First-principles data

Na2HgGeTeSSe2 (P1) was studied in DFT-r2SCAN, where its lowest zone-centre optic mode frequency (negative when imaginary) equals 34.44 cm⁻¹.